DFT results

ordered InP0.5As0.5 (No. 6) by PET-OMAD-S (machine-learned potential) → ΔE relative to the Pm ordered structure (44% unlike pairs) -0.882 meV/atom
GaAlP2 (Pm), Pm order with 56% unlike pairs by GGA-PBE (remark: doubtful: it includes the strain energy of another functional's geometry) → ΔE relative to the Pm ordered structure (44% unlike pairs) 0.508 meV/atom
ordered Al0.5In0.5N (No. 10), P2/m order with 67% unlike pairs by PET-OMAD-S (machine-learned potential) → ΔE relative to the Pm ordered structure (44% unlike pairs) 114.0 meV/atom
Al2SbBi (No. 6), Pm order with 56% unlike pairs by GGA-PBEsol → ΔE relative to the Pm ordered structure (44% unlike pairs) -1.071 meV/atom